Calculated properties

According to WC, Au<sub>2</sub>P<sub>3</sub> (No. 12) has a theoretical E<sub>g</sub> of 0.0 eV.